DFT results

Compound  Case  Functional  Remark  Energy change on moving the solute from a substitutional site in bulk Al₃Sc to the most stable segregation site [eV]
Al replacing Sc at the Σ11(113)[11̄0] symmetric tilt GB of L1_2-Al₃Sc  1.11 nm² per antisite atom  RPBE  not checked against measurements  -0.84